Compound	Case	Theory	Remark	Minimum H-bond length, surface O-H···Cl (H···acceptor distance) [Å]	Largest change in Hf-C bond length on adsorption [Å]	Largest change in Hf-Cl bond length on adsorption [Å]	Maximum adsorption-induced C–C bond length change [Å]
HfCp2Cl2 adsorbed on α-cristobalite SiO2(101) with 2.4 OSiMe3 and 2.4 OH per nm²	molecular adsorbate, areal density 0.61 nm⁻²	r2SCAN+rVV10	distant slab atoms move, so it may depend on the cell's size; one of several forms of this termination	2.43	0.045	0.021	0.014